With r²SCAN on r²SCAN+rVV10 geometries, we obtain for a free-standing wurtzite (P6_3mc) AlN(0001) slab with 6 cation layers (2×2 cell, with 3 × (OH⁻ added on the positive face and H⁺ added on the negative face) per 33 Å² cell) (remark: not checked against measurements) a surface energy (mean of both faces, relative to the crystal and free H2O at 0 K) of -0.15 J/m2, an energy relative to the bulk wurtzite (P63mc) phase and free H2O at 0 K of -26.1 meV per cation and an energy change from the bare film (per pair of charges put on the faces, taking up H2O, negative if favorable) of -5.521 eV.

Calculations on a free-standing (100) film of 6 cation layers cut from polar orthorhombic (Pca21) Hf0.5Zr0.5O2 (polar axis c, Hf and Zr in alternate planes, with 1 HCl taken up on each face per 26 Å² cell) with one-shot HSE06 on r²SCAN+rVV10 orbitals and geometries (remark: not checked against measurements) yield a surface energy (mean of both faces, relative to the crystal and free HCl at 0 K) of 0.60 J/m2, an energy relative to the bulk monoclinic (P21/c) phase and free HCl at 0 K of 225.2 meV per cation, an energy of the crystal that it was cut from relative to the bulk monoclinic (P21/c) phase of 66.1 meV per cation and an energy change from the bare film (per HCl taken up, negative if favorable) of -1.356 eV.

With LDA on r²SCAN+rVV10 geometries, we obtain for an unsupported (111) nanosheet comprising 5 cationic layers of m-HfO2 (P21/c) (with 4 × (O replaced by NH) on each face per 49 Å² cell) (remark: not checked against measurements) a surface energy (mean of both faces, relative to the crystal and free NH3 and H2O at 0 K) of 2.94 J/m2, an energy relative to the bulk monoclinic (P21/c) phase and free NH3 and H2O at 0 K of 890.3 meV per cation and an energy change from the bare film (per O replaced by NH, taking up NH3 and giving off H2O, negative if favorable) of 0.979 eV.

Calculations on a (4 6 5)-oriented surface of Rh in Fm-3m (unreconstructed, vicinal to (111)) with r²SCAN+rVV10 on rescaled PBEsol geometries (remark: not checked against measurements; run without spin, though a magnetic state lies lower) yield a surface energy of 2.85 J/m2.

With LDA on r²SCAN+rVV10 geometries, we obtain for an unsupported 6-cation-layer ZrO2 (100) slab cleaved from the antipolar Pbca phase (indexed on a 10.1 × 5.3 × 5.1 Å cell, with 2 HF taken up on each face per 27 Å² cell) (remark: not checked against measurements) a surface energy (mean of both faces, relative to the crystal and free HF at 0 K) of -1.02 J/m2, an energy relative to the bulk monoclinic (P21/c) phase and free HF at 0 K of -256.5 meV per cation, an energy of the crystal that it was cut from relative to the bulk monoclinic (P21/c) phase of 26.4 meV per cation and an energy change from the bare film (per HF taken up, negative if favorable) of -2.477 eV.

Calculations on an unsupported 10-cation-layer slab model of the rutile (P42/mnm) TiO2 (001) surface (2×2 cell, with 2 H2O taken up on each face per 84 Å² cell) with one-shot HSE06 on r²SCAN+rVV10 orbitals and geometries (remark: the same calculation in r2SCAN+rVV10 missed its lab check) yield a surface energy (mean of both faces, relative to the crystal and free H2O at 0 K) of 0.81 J/m2 and an energy change from the bare film (per H2O taken up, negative if favorable) of -1.330 eV.

Calculations on the (103) surface of VAl3 in I4/mmm (outer planes as cut: Al/V/Al/Al at depths of 0.0/0.6/1.1/1.7 Å, axes: 3.8 × 3.8 × 8.3 Å) with optB88-vdW//rev-vdW-DF2 (remark: not checked against measurements) yield a surface energy (at mid-range chemical potentials) of 2.31 J/m2.

With RPBE on rescaled PBEsol geometries, we obtain for a (1 3 2)-oriented surface of cobalt silicide (CoSi2) (fluorite structure, unreconstructed, terrace ending in a whole Si-Co-Si layer, vicinal to (111), second lowest-energy edge termination in PBEsol at midway chemical potentials, whose least coordinated atom is Si with 5 neighbours, stoichiometric) (remark: not checked against measurements) a surface energy of 1.69 J/m2.